Computed values

When LaYSbBi in Cm is calculated with r2SCAN, the density of electronic states g(E) within roughly 0.4 eV on either side of the Fermi level is 0.124 states/eV per atom.
When Cu2InPSe4 in I-42m is calculated with PET-MAD-S 1.6+D3(BJ) (machine-learned potential), the lowest optical-branch frequency at the BZ center (negative for an imaginary mode) is 48.68 1/cm.
We ran TPSS on AlHfTi6 in P-6m2 and found that its density of electronic states g(E) within roughly 0.4 eV on either side of the Fermi level is 1.112 states/eV per atom.
We ran Stillinger-Weber (force field) on ordered Zn0.5Hg0.5S in I-42d and found that its bulk modulus K is 75 GPa.
When Pd5V in Cmmm is calculated with PBEsol, the density of electronic states g(E) within roughly 0.2 eV on either side of the Fermi level is 1.033 states/eV per atom, the spin polarisation in the vicinity of the Fermi level is 24.87 %, the Voigt–Reuss–Hill shear modulus is 80.47 GPa, the isotropic Young's modulus in the Voigt–Reuss–Hill (VRH) scheme is 214.1 GPa, the largest atomic spin magnetic moment is 0.541 μB and the Voigt-Reuss-Hill Poisson ratio ν_VRH is 0.330.
We ran sX-LDA on NiCdC2O6 in R-3 (under biaxial strain of +2% in the (0001) plane, other dimensions fixed) and found that its net spin moment is 0.20 Bohr magnetons per atom.
When CdZn2SeTe2 in Imm2 is calculated with WC, the calculated band gap Eg is 0.81 eV.
When ScCeSi in I4/mmm is calculated with PBEsol, the formation energy is -0.51 eV per atom.